First-principles data

ordered Sn0.25Si0.75 (space group P-3m1), at a pressure of 6 GPa by LDA (VWN) => calculated band gap 0.00 eV